First-principles data

[r²SCAN] LiMn4Fe3O12 [Im-3]: largest atomic spin magnetic moment = 4.010 μ_B